First-principles data

r2SCAN meta-GGA run on arsenic grain-boundary diffusion along the CSL Σ5 (310)[001] symmetric tilt boundary in face-centred cubic rhodium (remark: this method missed its lab check) finished: segregation energy, E_seg, with respect to the most stable bulk site in Rh (negative for attraction) = -1.04 eV